First-principles data

| Compound | Space group | Theory | IR intensity of the strongest mode [km/mol per formula unit] | Total integrated infrared absorption intensity per unit volume [km/mol per Å³] | Relative contribution of the strongest band to the total infrared intensity [%] | Maximum phonon frequency ω_max at the Gamma point (no NAC) [1/cm] |
|---|---|---|---|---|---|---|
| Cd2Mn3O8 | C2/m, No. 12 | DFT-r2SCAN | 2403 | 81.94 | 20 | 693 |
| CuMnVO4 | Cmcm, No. 63 | DFT-r2SCAN | 1374 | 62.06 | 28 | 810 |
| Cs4P2Se9 | C2/c, No. 15 | DFT-r2SCAN | 578 | 3.51 | 30 | 479 |
| yttrium cobaltite | Pnma, No. 62 | DFT-r2SCAN | 555 | 70.36 | 15 | 652 |
| Ag2MgGeO4 | I-4, No. 82 | r²SCAN+rVV10 | 1149 | 35.69 | 30 | 776 |
| Mn3WO6 | R-3, No. 148 | DFT-r2SCAN | 2312 | 97.94 | 20 | 783 |
| SrCaFeTaO6 | P21 | DFT-r2SCAN | 2192 | 112.85 | 16 | 818 |